DFT results

Pb3C2Ge (P3m1), neutral Ge vacancy, 24-atom cell by DFT (PBE) -> density of states within about 0.4 eV of the Fermi level 0.273 states/eV per atom
GeNiPdSi(010) slab (#31), 11.5 Å slab by DFT (PBE) -> density of states within about 0.2 eV of the Fermi level 0.542 states/eV per atom
Ge3Se2SnTe2 (#6) by DFT (PBE) -> lattice constant a 6.080 Å, lattice constant b 4.177 Å, lattice constant c 8.607 Å
rock-salt TiN (Fm-3m), S substituting for N, 1 in 16 by DFT-LDA -> density of states within about 0.4 eV of the Fermi level 0.401 states/eV per atom
HfS3Se3Zr (#6), P replacing S (PS) (site 3 of 3), 1 of 12 replaced by PBE+D3(BJ) -> lattice constant a 5.232 Å, lattice constant b 3.627 Å, lattice constant c 9.118 Å, mean distance from the doped site to its 4 nearest neighbours 2.740 Å, change in volume per atom -0.398 %
LaYAl2O6 (lanthanum yttrium aluminum oxide) (#123) by DFT-LDA (remark: doubtful: it includes the strain energy of another functional's geometry) -> energy of mixing from LaAlO3 and YAlO3 in the Pm-3m structure 4.077 meV/atom
ZnCd3O4 (zinc cadmium oxide) (#215) by r²SCAN+D4 -> calculated gap between filled and empty levels 0.183 eV
BaSrGa3Al intermetallic (#156) by DFT (PBEsol) -> bulk modulus 42 GPa
GeO6Si2 (#5) by HSE06 hybrid DFT -> calculated widest gap near the Fermi level 6.467 eV, calculated gap between filled and empty levels 6.467 eV
rutile TiO2 (P42/mnm), (001) surface, 5.9 Å film by DFT (PBEsol) -> mean distance to the nearest neighbour 1.790 Å, distance between the film's outermost nuclei 4.646 Å, shortest distance between two atoms 1.769 Å
ZrTi2N3 (zirconium titanium nitride) (#139), (110) surface plane, 8.7 Å slab by DFT (PBE) (remark: doubtful: it includes the strain energy of another functional's geometry) -> surface energy 1.30 J/m²
Sc2InN3 (scandium indium nitride) (#12) by DFT (PBEsol) -> lattice constant a 10.56 Å, lattice constant b 3.221 Å, lattice constant c 9.077 Å
Zn2SSe (P3m1), (11-20) surface, 5.9 Å film by DFT-LDA -> ionization potential 6.10 eV
BaPtSb (barium platinum antimonide) (#187), (11-20) surface plane, 4.5 Å slab by DFT (PBE) -> work function 3.39 eV
GaHg (P213), (001) surface, 11.4 Å film by DFT-LDA -> work function 4.52 eV
YSc2AlN4 (yttrium scandium aluminum nitride) (#160), neutral missing N atom (VN) (next to 3 Sc and 3 Y), 32-atom cell, chemical potentials of the pure elements by DFT (PBEsol) -> defect formation energy 3.85 eV
MgCd3O4 (magnesium cadmium oxide) (#36) by HSE06@PBE -> calculated band gap 1.75 eV
ScVTe10 (scandium vanadium telluride) (#38), 2D sheet, 2 monolayers by DFT-LDA -> net moment 0.06 μB per atom
Bi3SbSe2Te4 (#8), Si replacing Bi (SiBi) (site 3 of 3), 1 of 9 replaced by PBE+D3(BJ) -> lattice constant a 7.349 Å, lattice constant b 4.233 Å, lattice constant c 19.82 Å, mean distance from the doped site to its 6 nearest neighbours 2.887 Å, change in volume per atom -1.949 %
Ag2In3 intermetallic (#164), neutral missing In atom (VIn) (11-fold site), In-rich case, periodic cell with 30 atoms by SevenNet-l3i5 (machine-learned potential) -> defect formation energy 0.39 eV
VPtNi intermetallic (#47) by DFT (PBEsol) -> density of states within about 0.4 eV of the Fermi level 0.827 states/eV per atom
CoNiSi (cobalt nickel silicide) (#216), Mn replacing Ni (MnNi), 1 of 8 replaced by DFT (PBEsol) -> lattice constant a 5.292 Å, mean distance from the doped site to its 8 nearest neighbours 2.276 Å, change in volume per atom -0.356 %
GeSc2SeTe3, neutral missing Te atom (VTe) (site 2 of 3) in a sheet, 28-atom simulation cell by DFT (PBEsol) -> calculated gap between filled and empty levels 0.000 eV
2H-CdI2 (P-3m1), sheet, 1 layer by PBEsol+D3(BJ) -> energy of formation -0.89 eV per atom
Mg4ZnO5 (R-3m), neutral O vacancy (site 3 of 3), 40-atom cell, from the pure elements by SevenNet-0 (machine-learned potential) -> defect formation energy 5.76 eV
AgCu2Sn intermetallic (#187) by PET-OMAD-S (machine-learned potential) -> volume 17.3 Å³ per atom
Be3S4Se2Zn3(010) slab (#8), 16.8 Å slab by DFT (PBE) -> mean distance to the nearest neighbour 2.169 Å, distance between the film's outermost nuclei 15.31 Å, shortest distance between two atoms 2.026 Å
Fe2PtNi intermetallic (#47), (110) surface plane, 4.2 Å slab by DFT (PBEsol) (remark: doubtful) -> distance between the film's outermost nuclei 2.127 Å, shortest distance between two atoms 2.403 Å
ScInN2 (P4/mmm), (110) surface, 4.5 Å film by HSE06 hybrid DFT -> calculated band gap 0.82 eV
TiCrC2 (titanium chromium carbide) (#166), neutral Ti on the Cr site (TiCr), 28-atom cell, chemical potentials of the pure elements by rSCAN (remark: doubtful: it includes the strain energy of another functional's geometry) -> defect formation energy -2.08 eV
As3Ga2In3P2 (#160) by DFT (PBEsol) -> energy of formation -0.21 eV per atom
CoCuAl intermetallic (#216) by DFT (PBE) -> energy of formation 0.23 eV per atom